DFT results

Q: What does G₀W₀@r2SCAN give for Lu2NbO5(OH) [Cc]?
A: The least direct gap by G0W0 from r2SCAN is 5.45 eV and the excess of the least direct gap over the band gap by G0W0 from r2SCAN is 0.15 eV.

Task: estimate the G₀W₀@r2SCAN result for Ca$_2$Y$_2$BeN$_4$ [I4/mmm] (start: r²SCAN).
Answer: least direct gap by G0W0 from r2SCAN 1.81 eV and excess of the least direct gap over the band gap by G0W0 from r2SCAN 0.00 eV

Task: estimate the G₀W₀@r2SCAN result for rhombohedral YOCl.
Answer: least direct gap by G0W0 from r2SCAN 7.07 eV and excess of the least direct gap over the band gap by G0W0 from r2SCAN 0.33 eV

Q: What does G₀W₀@r2SCAN give for Rb$_2$LiYF$_6$ [Fm$\bar{3}$m] (start: r²SCAN)?
A: The least direct gap by G0W0 from r2SCAN is 11.52 eV and the excess of the least direct gap over the band gap by G0W0 from r2SCAN is 0.00 eV.